Computed values

compound; case; method; remark; result
amorphous ternary oxide containing indium and gallium in a mole ratio of 2 to 1; In atom (bonded to 6 O at 2.10 to 2.56 Å), defect-free, quenched sample 3; r2SCAN with semicore states; "such values missed their lab check, which had only other elements; a learned potential made the glass"; quadrupole coupling C_Q of ¹¹⁵In 100 MHz
amorphous ternary oxide containing indium and gallium in a mole ratio of 3 to 1; "In atom (neighbours O at 2.07, 2.11, 2.16 and 2.20 Å; H at 1.79 Å; nearest metal In at 3.36 Å; 1.79 Å from the defect) at interstitial H (charge -1; as H on metal; nearest metals In at 1.8 Å, In at 1.9 Å, In at 3.0 Å, In at 3.1 Å and In at 3.1 Å)"; HSE06 on r2SCAN geometries; "such values missed their lab check, which had only other elements; a learned potential made the glass; usually not the lowest form at this charge"; "quadrupole coupling C_Q of ¹¹⁵In -139 MHz; field-gradient asymmetry η 0.72"